DFT results

diamond cubic Si in Fd-3m, Zn on Si's site next to a vacancy of Si, charge -2, spin 1, about C3v symmetry, nucleus: Si with 4 Si at 2.36 to 2.37 Å, 3.99 Å from the atom with the most spin, mean of 3 alike | r2SCAN on HSE06 geometries | Voronoi spin population of the atom: 0.024 electrons
4H-SiC in P63mc, interstitial Fe, 4H polytype, charge +1, spin 3/2, about C3v symmetry, nucleus: C with 4 Si at 1.88 to 1.89 Å, 4.99 Å from the atom with the most spin, mean of 3 alike | r2SCAN on HSE06 geometries | Voronoi spin population of the atom: 0.004 electrons
zinc-blende SiGe in F-43m, no. 216, complex of B at the Ge position and a vacancy on the Si sublattice, an ordered alloy, charge 0, spin 1/2, about Cs symmetry, nucleus: Si with 4 Ge at 2.40 to 2.41 Å, 2.4 Å from the atom with the most spin, mean of 2 alike | PBEsol on HSE06 geometries | Voronoi spin population of the atom: 0.040 electrons
monoclinic HfO2 in P21/c, Fe on Hf's site, charge -2, spin 2, about C1 symmetry, nucleus: Fe with 6 O at 2.09 to 2.32 Å, part of the defect and with the most spin | PBEsol on HSE06 geometries | Voronoi spin population of the atom: 3.611 electrons
alpha-quartz SiO2 in P3221, Tc on Si's site, charge +2, spin 1/2, about C2 symmetry, nucleus: Si with 4 O at 1.60 to 1.64 Å, 4.39 Å from the atom with the most spin, mean of 2 alike | HSE06 | Voronoi spin population of the atom: 0.000 electrons
ZnGaInO4 in P2/m, no. 10, complex of Al at the Ga position and a F interstitial, Ga and Zn ordered in rows, charge 0, spin 1/2, about C1 symmetry, nucleus: In with 6 O at 2.14 to 2.25 Å, 4.94 Å from the atom with the most spin | DD-PBE0 on HSE06 geometries | Voronoi spin population of the atom: 0.000 electrons
beta-Si3N4, complex of Mg at the Si position and O at the N position, charge +1, spin 1, on the N site with 3 Si at a mean 1.74 Å, about C1 symmetry, nucleus: Si with 4 N at 1.71 to 1.74 Å, 1.74 Å from the atom with the most spin | DD-PBE0 on HSE06 geometries | Voronoi spin population of the atom: 0.001 electrons